Computed values

With HSE06 hybrid DFT, we obtain for the La_Hf-Cu_i associate in monoclinic hafnium(IV) oxide (charge -1, spin 1/2, about C1 symmetry, nucleus: Hf with 7 O at 2.03 to 2.29 Å, 4.31 Å from the atom with the most spin) (remark: hardly checked against measurements for such a metal; this charge is never the stable one; the orbital term is left out, and may be large; the isotropic part lacks core polarization) a ¹⁷⁷Hf A-tensor eigenvalue of smallest magnitude of 45.0 MHz, a principal component of A(¹⁷⁷Hf) with the second-largest magnitude of 45.8 MHz and a hafnium-177 hyperfine interaction tensor eigenvalue farthest from zero of 49.7 MHz.